rhombohedral Rb1 Rh1 Se2 (R-3m) / DFT (PBEsol) (remark: without LO-TO splitting) / highest zone-center phonon: 234 cm⁻¹
orthorhombic Al1 As4 B2 Ga1 (Amm2) / SevenNet-l3i5 (machine-learned potential) (remark: without LO-TO splitting) / highest zone-center phonon: 638 cm⁻¹
BNbO4 (I-4) / LDA+U (remark: without LO-TO splitting) / highest zone-center phonon: 1150 cm⁻¹
tetragonal Au2 Ba1 Ga2 (I4/mmm), +0.75% strain applied along the [001] axis / HSE12 (remark: without LO-TO splitting) / highest zone-center phonon: 162 cm⁻¹